Computed values

Q: What does PBEsol on r2SCAN+rVV10 geometries give for a shorted FeCAP made of (001)-oriented Pca21 Hf₀.₅Zr₀.₅O₂ and Mo(110) electrodes (8 cation layers, chemically ordered alloy, -1% biaxial epitaxial strain, body-centered cubic Mo strained into lattice match with the film, sharp-interface monodomain model, P relative to Fm-3m fluorite) (remark: not checked against measurements)?
A: The out-of-plane electric field E_film (negative if opposed to the polarization P) is 0.0 MV/cm.

Task: estimate the r2SCAN+rVV10 result for a shorted capacitor of tetragonal (P4mm) BaTiO3 (001) between RuO2-ended SrRuO3(001) electrodes (13 cation planes thick, ending in BaO, cubic perovskite SrRuO3 strained to fit the film, abrupt single-domain model) (remark: not checked against measurements; sensitive to spin).
Answer: out-of-plane electric field E_film (negative if opposed to the polarization P) -2.3 MV/cm

Q: What does r2SCAN+rVV10 give for a shorted capacitor of wurtzite Al0.75Sc0.25N (0001) between N-ended TaN(111) electrodes (8 cation planes thick, ordered alloy with zigzag chains of the rarer cation, rock-salt TaN strained to fit the film, abrupt single-domain model) (remark: not checked against measurements; an electrode reconstructed)?
A: The out-of-plane electric field E_film (negative if opposed to the polarization P) is 2.7 MV/cm.

Task: estimate the PBEsol on r2SCAN+rVV10 geometries result for a shorted capacitor of tetragonal (P4mm) PbTiO3 (001) between SrO-ended SrRuO3(001) electrodes (9 cation planes thick, ending in TiO2, cubic perovskite SrRuO3 strained to fit the film, abrupt single-domain model, polarity named as it started) (remark: not checked against measurements; the film is so thin that its interfaces distort its middle; the film lost most of its polarization as it relaxed; sensitive to spin).
Answer: out-of-plane electric field E_film (negative if opposed to the polarization P) -0.2 MV/cm

Task: estimate the LDA on r2SCAN+rVV10 geometries result for a shorted capacitor of tetragonal (P4mm) PbTiO3 (001) between Pt(001) electrodes (17 cation planes thick, ending in TiO2, at -2% biaxial strain, fcc Pt strained to fit the film, abrupt single-domain model) (remark: not checked against measurements).
Answer: out-of-plane electric field E_film (negative if opposed to the polarization P) 0.7 MV/cm

Task: estimate the PBEsol on r2SCAN+rVV10 geometries result for a shorted capacitor of wurtzite Al0.67Sc0.33N (0001) between Al(111) electrodes (8 cation planes thick, ordered alloy with zigzag chains of the rarer cation, fcc Al strained to fit the film, abrupt single-domain model, with 1/3 H added for each outermost cation at its top interface, polarized toward the top interface) (remark: not checked against measurements; an electrode reconstructed).
Answer: out-of-plane electric field E_film (negative if opposed to the polarization P) 0.2 MV/cm

Q: What does RPBE on r2SCAN+rVV10 geometries give for ferroelectric orthorhombic (Pca2_1) Hf₀.₅Zr₀.₅O₂(111) sandwiched between short-circuited Au(111) electrodes (6-cation-plane slab with ordered cations, fcc Au epitaxially strained to the slab, atomically abrupt contacts, no domain walls, zero of polarization at cubic fluorite) (remark: not checked against measurements; the electrode is strained by up to 7.2%; an electrode reconstructed)?
A: The out-of-plane electric field E_film (negative if opposed to the polarization P) is -2.3 MV/cm.

Task: estimate the LDA on r2SCAN+rVV10 geometries result for a shorted capacitor of polar (Pca21) ZrO2 (001) between Pd(111) electrodes (8 cation planes thick, fcc Pd strained to fit the film, abrupt single-domain model, polarization counted from cubic fluorite) (remark: not checked against measurements; the electrode is strained by up to 5.9%).
Answer: out-of-plane electric field E_film (negative if opposed to the polarization P) 1.7 MV/cm